{"formula": "corundum (Al2O3)", "case": "N_O–H_i pair, charge -1, spin 1/2, about C1 symmetry, nucleus: O with 4 Al at 1.86 to 1.97 Å and 1 H at 2.02 Å, 2.02 Å from the atom with the most spin", "xc": "hybrid DFT (HSE06)", "remark": "this charge is never the stable one", "isotropic ¹⁷O hyperfine constant A_iso [MHz]": -41.5, "anisotropic ¹⁷O hyperfine coupling constant b (A∥ = a + 2b) [MHz]": -9.35, "¹⁷O quadrupole coupling constant [MHz]": 2.24, "η": 0.50, "local spin population from Voronoi analysis [electrons]": 0.051, "N_s↑ − N_s↓ in the atom's PAW sphere [electrons]": 0.005}
{"formula": "monoclinic HfO2", "sg": "P21/c", "case": "Co on Hf's site, charge 0, spin 5/2, about C1 symmetry, nucleus: O with 1 Co at 2.13 Å and 2 Hf at 2.22 to 2.25 Å, 2.13 Å from the atom with the most spin", "xc": "r²SCAN on HSE06 geometries", "remark": "a lower, rearranged state exists; in a test radical the isotropic part was over 25% off the all-electron value", "isotropic ¹⁷O hyperfine constant A_iso [MHz]": -27.6, "anisotropic ¹⁷O hyperfine coupling constant b (A∥ = a + 2b) [MHz]": -20.1}
{"formula": "sinoite (Si2N2O)", "case": "O_N–H_i pair, charge +1, spin 1/2, about C1 symmetry, nucleus: O with 2 Si at 1.60 to 1.65 Å, 2.34 Å from the atom with the most spin", "xc": "r²SCAN on HSE06 geometries", "remark": "this charge is never the stable one; in a test radical the isotropic part was over 25% off the all-electron value", "isotropic ¹⁷O hyperfine constant A_iso [MHz]": -31.1, "anisotropic ¹⁷O hyperfine coupling constant b (A∥ = a + 2b) [MHz]": -5.99}
{"formula": "beta-Ga2O3", "case": "N_i, charge +1, spin 1, about Cs symmetry, nucleus: O with 3 Ga at 1.84 to 1.92 Å, 2.69 Å from the atom with the most spin, mean of 2 alike", "xc": "PBEsol on HSE06 geometries", "isotropic ¹⁷O hyperfine constant A_iso [MHz]": -10.5, "anisotropic ¹⁷O hyperfine coupling constant b (A∥ = a + 2b) [MHz]": -2.71, "¹⁷O quadrupole coupling constant [MHz]": 6.71, "local spin population from Voronoi analysis [electrons]": 0.037}
{"formula": "rutile TiO2", "case": "H_i–H_i pair, charge +1, spin 1/2, about C1 symmetry, nucleus: O with 3 Ti at 1.85 to 2.04 Å, 2.04 Å from the atom with the most spin", "xc": "hybrid DFT (HSE06)", "remark": "this charge is never the stable one", "isotropic ¹⁷O hyperfine constant A_iso [MHz]": 5.84, "anisotropic ¹⁷O hyperfine coupling constant b (A∥ = a + 2b) [MHz]": -2.87, "local spin population from Voronoi analysis [electrons]": 0.015, "N_s↑ − N_s↓ in the atom's PAW sphere [electrons]": -0.001, "p-orbital spin population in the atom's PAW sphere [electrons]": -0.007}
{"formula": "wurtzite ZnO", "sg": "P63mc", "case": "vacancy of O next to a vacancy of O, charge +1, spin 1/2, about C1 symmetry, nucleus: O with 4 Zn at 1.93 to 2.01 Å, 3.22 Å from the atom with the most spin", "xc": "hybrid DFT (HSE06)", "remark": "this charge is never the stable one", "isotropic ¹⁷O hyperfine constant A_iso [MHz]": -20.3, "anisotropic ¹⁷O hyperfine coupling constant b (A∥ = a + 2b) [MHz]": -4.21, "¹⁷O quadrupole coupling constant [MHz]": -0.80, "η": 0.05, "local spin population from Voronoi analysis [electrons]": 0.027, "N_s↑ − N_s↓ in the atom's PAW sphere [electrons]": 0.002}
{"formula": "α-quartz SiO2", "sg": "P3221", "case": "Ge on Si's site next to a vacancy of O, charge +1, spin 1/2, about C1 symmetry, nucleus: O with 1 Si at 1.61 Å and 1 Ge at 1.75 Å, 1.75 Å from the atom with the most spin, the highest in isotropic coupling's size of 3 such", "xc": "hybrid DFT (HSE06)", "remark": "this charge is never the stable one", "isotropic ¹⁷O hyperfine constant A_iso [MHz]": -93.6, "anisotropic ¹⁷O hyperfine coupling constant b (A∥ = a + 2b) [MHz]": -13.9, "¹⁷O quadrupole coupling constant [MHz]": -6.50, "η": 0.26, "local spin population from Voronoi analysis [electrons]": 0.086, "N_s↑ − N_s↓ in the atom's PAW sphere [electrons]": 0.011}
{"formula": "Hf1 O4 Zr1", "sg": "No. 7", "case": "O_i–O_i pair, polar orthorhombic phase, Hf and Zr in alternate (001) planes, charge +1, spin 1/2, about C1 symmetry, nucleus: O with 1 O at 1.32 Å, 2 Hf at 2.15 to 2.20 Å and 1 Zr at 2.82 Å, part of the defect, 1.32 Å from the atom with the most spin", "xc": "PBEsol on HSE06 geometries", "remark": "this charge is never the stable one", "isotropic ¹⁷O hyperfine constant A_iso [MHz]": -12.0, "anisotropic ¹⁷O hyperfine coupling constant b (A∥ = a + 2b) [MHz]": -43.9, "¹⁷O quadrupole coupling constant [MHz]": -14.3, "local spin population from Voronoi analysis [electrons]": 0.251}
{"formula": "quartz-type GeO2", "case": "B_Ge, charge +1, spin 1, about C1 symmetry, nucleus: O with 1 B at 1.44 Å and 1 Ge at 1.81 Å, 2.41 Å from the atom with the most spin", "xc": "r²SCAN on HSE06 geometries", "remark": "a lower, rearranged state exists; in a test radical the isotropic part was over 25% off the all-electron value", "isotropic ¹⁷O hyperfine constant A_iso [MHz]": -25.0, "anisotropic ¹⁷O hyperfine coupling constant b (A∥ = a + 2b) [MHz]": -23.8}
{"formula": "beta-Si3N4", "sg": "P63/m", "case": "C on N's site next to interstitial O, charge +2, spin 1/2, on the N site with 3 Si at a mean 1.73 Å, about C1 symmetry, nucleus: O with 1 C at 1.38 Å and 2 Si at 1.78 to 1.81 Å, part of the defect, 1.38 Å from the atom with the most spin", "xc": "PBEsol on HSE06 geometries", "isotropic ¹⁷O hyperfine constant A_iso [MHz]": -3.82, "anisotropic ¹⁷O hyperfine coupling constant b (A∥ = a + 2b) [MHz]": -9.12, "¹⁷O quadrupole coupling constant [MHz]": 8.86, "local spin population from Voronoi analysis [electrons]": 0.051}
{"formula": "Mg1 O1", "sg": "No. 225", "case": "C_O, charge +1, spin 3/2, about Oh symmetry, nucleus: O with 6 Mg at 2.10 to 2.13 Å, 2.96 Å from the atom with the most spin, mean of 12 alike", "xc": "DD-PBE0 on HSE06 geometries", "isotropic ¹⁷O hyperfine constant A_iso [MHz]": -4.06, "anisotropic ¹⁷O hyperfine coupling constant b (A∥ = a + 2b) [MHz]": -2.44, "¹⁷O quadrupole coupling constant [MHz]": 0.50, "local spin population from Voronoi analysis [electrons]": 0.038}
{"formula": "monoclinic ZrO2", "case": "Ti_Zr, charge -2, spin 1, about C1 symmetry, nucleus: O with 2 Zr at 1.98 to 2.06 Å and 1 Ti at 2.15 Å, 2.15 Å from the atom with the most spin", "xc": "hybrid DFT (HSE06)", "isotropic ¹⁷O hyperfine constant A_iso [MHz]": 3.41, "anisotropic ¹⁷O hyperfine coupling constant b (A∥ = a + 2b) [MHz]": 0.31, "¹⁷O quadrupole coupling constant [MHz]": -0.52, "η": 0.64, "local spin population from Voronoi analysis [electrons]": 0.039, "N_s↑ − N_s↓ in the atom's PAW sphere [electrons]": -0.001}
{"formula": "A-La2O3", "case": "C_O, charge -1, spin 1/2, on the O site with 6 La at a mean 2.73 Å, about D3d symmetry, nucleus: O with 4 La at 2.35 to 2.48 Å, 4.6 Å from the atom with the most spin, mean of 6 alike", "xc": "DD-PBE0 on HSE06 geometries", "isotropic ¹⁷O hyperfine constant A_iso [MHz]": 0.36, "anisotropic ¹⁷O hyperfine coupling constant b (A∥ = a + 2b) [MHz]": -0.14, "¹⁷O quadrupole coupling constant [MHz]": -0.56, "local spin population from Voronoi analysis [electrons]": 0.000}
{"formula": "hafnon (HfSiO4)", "case": "V_O–V_O pair, charge -3, spin 1/2, about C1 symmetry, nucleus: O with 1 Si at 1.71 Å and 2 Hf at 2.08 to 2.17 Å, 3.76 Å from the atom with the most spin", "xc": "r²SCAN on HSE06 geometries", "remark": "in a test radical the isotropic part was over 25% off the all-electron value", "isotropic ¹⁷O hyperfine constant A_iso [MHz]": -25.0, "anisotropic ¹⁷O hyperfine coupling constant b (A∥ = a + 2b) [MHz]": -2.82}